Calculated properties

formula  space group  system  method  remark  result
a-HfO2 between two TiN(001) contacts (5.2 extra O/nm²)  -  N atom (bonded to 6 Ti at 2.08 to 2.16 Å; 3.0 Å from the defect's centre; 2.2 Å into the electrode from the electrode's outer plane) at an N vacancy (4.3 Å into the electrode from the electrode's outer plane) in a stack  r2SCAN ΔSCF  atoms' shifts narrowly missed their lab check; one small model of the interface; the stack has a lower, rebuilt form; includes a wider rearrangement of the stack  N 1s core-level shift relative to the same atom in the defect-free structure 0.43 eV
3R-stacked bilayer WSe2 (AbA BcB)  -  site order bottom to top, uppercase = anion, symmetric double-gate doping, T_el = 300 K, fixed ions, ΔV = V_vac(top) − V_vac(bottom), each extrapolated to the midplane of the outermost atoms  r2SCAN+rVV10  this method missed its lab check  potential step at an electron density of 3×10¹³ cm⁻² -13.9 mV
amorphous InGaZnO4 with a low mass density of 4.75 g cm⁻³  -  O atom (bonded to 1 In, 1 Ga and 1 Zn; 3.34 Å from the defect) at interstitial H (charge +1; as a hydroxyl; nearest metals Zn at 2.6 Å, Zn at 2.6 Å and In at 3.1 Å)  HSE06 on r2SCAN geometries  such values missed their lab check; a learned potential made the glass  C_Q(¹⁷O) 4.25 MHz
the first transition state in the aqueous oxidation of the Si-Si bond of Si(SiH3)2(OH)-SiH3 (a cluster model of silicon) by ClO⁻  -  3 further explicit waters, etchant at 1 mol/L, multistep oxidation; at this point: Si-O forms  B3LYP-D4/C-PCM  -  d(Si–Si) for the bond to the leaving group 2.348 angstrom; magnitude of the imaginary frequency ν‡ 56 1/cm
bare W(110)  -  reaction Hf(OtBu)4 → C16H35HfO4* + H* (by C-H scission; Hf(OtBu)4 = tetrakis(tert-butoxo)hafnium) at a full inhibitor layer of ethanol (bound by EtOH → C2H5O* + ½ H2; 6.7 per nm²), 1.48 nm² cell, gas at 10 Pa  transition-state theory on rev-vdW-DF2//r2SCAN+rVV10  not checked against measurements; a product has no bond to the surface, and might desorb; an unconfirmed saddle; with estimated vibrations  base-10 logarithm of the reverse rate coefficient in s⁻¹ at 250 °C 5.9
rhombohedral BaTiO3  R3m  Ge on Ba's site  r2SCAN  -  closest germanium–oxygen distance, charge state +2 1.82 angstrom; Ge off-site displacement, q = +2 1.14 angstrom; closest germanium–oxygen distance, charge state 0 2.01 angstrom; Ge off-site displacement, q = 0 0.81 angstrom
clean (111) surface of rhodium  -  O atom (in CO; bonded to C) of the adsorbed product of the step CoCp(CO)2 → Co(C5H5)(CO)* + CO*, θ = 1.01 nm⁻²  PBEsol ΔSCF on r2SCAN+rVV10 geometries  its lab check passed, but had no case like this; the product may have lower forms  O 1s binding energy (referenced to the Fermi level, calibrated to one measured line) 530.51 eV
amorphous In-Ga-Zn-O (In:Ga:Zn = 1:3:2)  -  O atom (bonded to 2 Ga and 2 Zn at 1.87 to 2.11 Å), quenched structure 5, no defects  HSE06 on r2SCAN geometries  such values missed their lab check; a learned potential made the glass  C_Q(¹⁷O) -2.82 MHz
AlH2(hfac) adsorbed on Cu(111)  -  hfac: hexafluoroacetylacetonate  rev-vdW-DF2  a bond is so stretched that an adsorbate may be little more than its pieces  max. C-F bond length (adsorbate) 1.36 angstrom
anatase TiO2:N,H (1 N replacing O, 1 interstitial H, 8-formula-unit cell)  -  fully optimized lattice, most stable atomic arrangement found  HSE06 on r2SCAN+rVV10 geometries  the same calculation in r2SCAN+rVV10 missed its lab check; these methods wrongly put other TiO2 phases below rutile  total energy with respect to the rutile phase -97.2 meV per formula unit
bixbyite In2O3  Ia-3  interstitial Mg, charge +2, no free-carrier scattering  PBEsol (partly with r2SCAN force constants) + T-matrix and Boltzmann transport  the same calculation in r2SCAN missed its lab check on dopants that give free carriers; the defect's scattering is probably a little low  defect density threshold for 10% suppression of κ_ph at T = 300 K 6e+19 cm^-3
Co  P63/mmc  freestanding 0.87-nm-diameter nanowire oriented along the [2-1-10] direction, 14 atoms/cell, 300 K, I ∥ wire axis  r2SCAN on rescaled PBEsol geometries  not checked against measurements  ballistic conductance 10.8 G₀; specific ballistic conductance G_b/A 1.40 ×10¹⁵ S/m²; conductance per unit cross section relative to bulk in the ballistic limit 1.32; conductivity normalised by its bulk value at the same constant τ 1.32; relative contribution of the majority spin channel to the total ballistic conductance 46 %
Σ3 [1-10] (44-5)/(-2-27) asymmetric tilt boundary in CsCl-type NiAl  -  -  RPBE  not checked against measurements  work of separation into two free surfaces 3.46 J/m²
first intermediate in the aqueous cleavage of the Si-O bond of Si(OH)2-O in the ring Si(OH)2O(SiH2O)2 (a cluster model of strained SiO2) by HF with H3O⁺  -  3 further explicit waters, etchant at 1 mol/L, its parts already together, associative path; at this point: adduct  B3LYP-D4/C-PCM  -  Si(central)–O(leaving) bond length 1.779 angstrom; Si–F distance to the incoming group 1.719 angstrom; entering group–reaction centre–leaving group bond angle 174 degrees
bare AlN(10-10)  -  surface Al atom (bonded to 4 N, and to Al of the adsorbate; 1.1 Å below the adsorbate-free surface's top heavy atom) beside intact adsorbed AlCl3, coverage 1.08 per nm²  PBEsol ΔSCF on r2SCAN+rVV10 geometries  its lab check passed, but had no case like this; at best metastable, as a reacted form is lower  Al 2p3/2 relative binding energy (substrate line set to zero) 0.05 eV
amorphous In-Zn-O with In:Zn = 1:3  -  Zn atom (neighbours O at 1.92, 1.97 and 2.00 Å; nearest metal Zn at 2.49 Å; 2.06 Å from the defect) with the most spin in its sphere at an O vacancy (charge +1; the missing O was bonded to 1 In and 3 Zn; nearest metals Zn at 1.6 Å, In at 2.1 Å, Zn at 2.1 Å, Zn at 2.5 Å and Zn at 3.1 Å)  r2SCAN  not checked against measurements; a learned potential made the glass; it may ionize in a larger cell; the isotropic part lacks core polarization; this form is never the stable one in HSE06  isotropic value of the ⁶⁷Zn hyperfine A tensor 216 MHz; smallest-magnitude ⁶⁷Zn A-tensor principal component 206 MHz; intermediate-magnitude principal value of the ⁶⁷Zn hyperfine tensor 209 MHz; largest-magnitude principal value of the ⁶⁷Zn hyperfine tensor 232 MHz